Task: estimate the r²SCAN+rVV10 result for Li3Sn4Se8 (space group R-3m).
Answer: V/N 23.1 Å³/atom

Q: What does r2SCAN meta-GGA give for Bi<sub>4</sub>ThY<sub>3</sub> (space group #65)?
A: The V/N is 32.2 Å³/atom.

Q: What does r²SCAN+rVV10 give for Al5As3Se3 (space group Pmm2)?
A: The V/N is 23.8 Å³/atom.

Task: estimate the r2SCAN meta-GGA result for zinc-blende Sn<sub>0.5</sub>Si<sub>0.5</sub>.
Answer: V/N 27.2 Å³/atom

Q: What does r2SCAN meta-GGA give for N<sub>4</sub>Sc<sub>3</sub>Zr<sub>2</sub> (space group #12)?
A: The V/N is 13.1 Å³/atom.

Q: What does r²SCANh give for LuTiTaO6 (space group P21/c)?
A: The V/N is 11.4 Å³/atom.

Q: What does r²SCAN+rVV10 give for ordered Mg<sub>0.5</sub>Cd<sub>0.5</sub>GeP<sub>2</sub> (space group #82)?
A: The V/N is 22.0 Å³/atom.

Q: What does r²SCAN+U give for Ge<sub>2</sub>MgMnO<sub>6</sub> (space group #15)?
A: The V/N is 11.4 Å³/atom.